Calculated properties

tetragonal In4AuSb5 (I-4, No. 82) by DFT-r2SCAN (remark: doubtful: the k-mesh, or the interpolation on it, may be too coarse) → lattice constant a 10.42 Å, lattice constant c 6.235 Å
hexagonal zinc telluride (ZnTe) (P63mc, No. 186), at 1 GPa by DFT-HSE06 → lattice constant a 4.313 Å, lattice constant c 21.18 Å, density 5.634 g/cm³, mean distance to the nearest neighbour 2.642 Å, shortest distance from Te to its first shell of neighbours 2.641 Å, longest distance from Te to its first shell of neighbours 2.651 Å; vs experiment: ZnTe (zincblende, F-43m) at ambient pressure: density 5.636 g/cm³
orthorhombic CrAu5 (Cmmm, No. 65), -0.75% biaxial strain in the (001) plane by DFT-r2SCAN → lattice constant a 4.124 Å, lattice constant b 12.21 Å, lattice constant c 4.081 Å, density 16.75 g/cm³, mean distance to the nearest neighbour 2.855 Å, shortest distance from Cr to its first shell of neighbours 2.859 Å
tetragonal Cd2Zn3Te5 (I-4m2, No. 119) by DFT-HSE06 → lattice constant a 4.449 Å, lattice constant c 31.76 Å, density 5.593 g/cm³, mean distance to the nearest neighbour 2.706 Å, shortest distance from Zn to its first shell of neighbours 2.676 Å, longest distance from Zn to its first shell of neighbours 2.682 Å
tetragonal ruthenium dioxide (RuO2) (P42/mnm, No. 136), -1.5% biaxial strain in the (110) plane by DFT-r2SCAN → lattice constant a 4.464 Å, lattice constant c 3.060 Å, density 7.249 g/cm³, mean distance to the nearest neighbour 1.922 Å, shortest distance from O to its first shell of neighbours 1.903 Å, longest distance from O to its first shell of neighbours 1.977 Å; vs experiment: unstrained RuO2 (P42/mnm): density 7 g/cm³; unstrained RuO2 (tetragonal, P42/mnm): a = 4.51, c = 3.11 Å
Na2La4Ta2S11O (P1), at 3 GPa by DFT-r2SCAN → lattice constant a 6.361 Å, lattice constant b 7.156 Å, lattice constant c 9.488 Å, density 5.122 g/cm³, mean distance to the nearest neighbour 2.463 Å, shortest distance from La to its first shell of neighbours 2.503 Å
monoclinic BiSbSe3 (P21/m, No. 11) by DFT-HSE06 → lattice constant a 7.188 Å, lattice constant b 4.069 Å, lattice constant c 10.85 Å, density 6.029 g/cm³, mean distance to the nearest neighbour 2.736 Å, β of the conventional cell 99.83 °
orthorhombic ScGa2AlN4 (Pmm2, No. 25), +2% uniaxial strain along [100] by DFT-r2SCAN → lattice constant a 3.288 Å, lattice constant b 6.565 Å, lattice constant c 4.445 Å, density 4.627 g/cm³, mean distance to the nearest neighbour 1.944 Å, shortest distance from Al to its first shell of neighbours 1.877 Å
MoPt3 (P4/mmm) by DFT-PBEsol → lattice constant a 2.735 Å, lattice constant c 7.991 Å, density 18.93 g/cm³, mean distance to the nearest neighbour 2.727 Å; vs experiment: a = 3.897, c = 3.936 Å
Ga4SnSb2Se (I-42m) by DFT-r2SCAN → lattice constant a 6.060 Å, lattice constant c 12.15 Å, density 5.360 g/cm³, mean distance to the nearest neighbour 2.609 Å
tetragonal CdMgS2 (P4/mmm, No. 123) by DFT-r2SCAN → lattice constant a 3.782 Å, lattice constant c 5.355 Å, density 4.355 g/cm³, mean distance to the nearest neighbour 2.674 Å
rhombohedral InGaAl2O6 (R-3, No. 148), +0.5% uniaxial strain along [0001] by DFT-r2SCAN → lattice constant a 5.077 Å, lattice constant c 14.16 Å, density 5.271 g/cm³, mean distance to the nearest neighbour 1.902 Å, shortest distance from Al to its first shell of neighbours 1.858 Å, longest distance from Al to its first shell of neighbours 2.035 Å
Nb10CoRh (C2/m), -3% biaxial strain in the (100) plane by DFT-PBEsol → lattice constant a 9.383 Å, lattice constant b 6.282 Å, lattice constant c 6.897 Å, density 9.373 g/cm³, mean distance to the nearest neighbour 2.658 Å, shortest distance from Co to its first shell of neighbours 2.636 Å
orthorhombic Ba2SrS3 (Immm, No. 71) by DFT-PBEsol → lattice constant a 4.389 Å, lattice constant b 6.239 Å, lattice constant c 13.21 Å, density 4.209 g/cm³, mean distance to the nearest neighbour 3.070 Å
wurtzite beryllium sulfide by DFT-PBEsol → lattice constant a 3.414 Å, lattice constant c 5.628 Å, density 2.402 g/cm³, mean distance to the nearest neighbour 2.095 Å, mean distance from S to its 4 nearest neighbours 2.097 Å; vs experiment: BeS (cubic, F-43m): density 2.36 g/cm³ (298 K)
PbSiGe2 (C2/m) by DFT-r2SCAN → lattice constant a 13.98 Å, lattice constant b 4.145 Å, lattice constant c 7.301 Å, density 6.057 g/cm³, mean distance to the nearest neighbour 2.484 Å, β of the conventional cell 99.51 °